Q: What does r²SCAN give for an O atom (bonded to 4 In; 2.81 Å from the defect) at an O vacancy (charge +2; the missing O was bonded to 3 In; nearest metals In at 2.1 Å, In at 2.2 Å, In at 2.5 Å, In at 3.4 Å and In at 3.8 Å) in In₂O₃ in the amorphous state (remark: not checked against measurements; a learned potential made the glass; without the cell's charged background, about 0.2 eV higher per unit of positive charge; with the core hole its sign may differ)?
A: The O 1s binding energy shift in the initial-state approximation, relative to the O mean in the pristine film is -0.08 eV and the initial-state contribution to the O 1s binding energy shift, referenced to the same atom with no defect present is 0.16 eV.

Task: estimate the r²SCAN result for an O atom (bonded to 2 In and 1 Ga; 2.52 Å from the defect) at an O vacancy (charge +2; the missing O was bonded to 1 In and 2 Ga; nearest metals In at 1.8 Å, Ga at 2.2 Å, Ga at 2.5 Å, In at 3.2 Å and Ga at 3.5 Å) in In-Ga-Zn oxide (amorphous, 1:4:1 metal atomic ratio) (remark: not checked against measurements; a learned potential made the glass; includes a lasting rearrangement of the glass; without the cell's charged background, about 0.2 eV higher per unit of positive charge; with the core hole its sign may differ).
Answer: O 1s binding energy shift in the initial-state approximation, relative to the O mean in the pristine film -0.07 eV and initial-state contribution to the O 1s binding energy shift, referenced to the same atom with no defect present 0.23 eV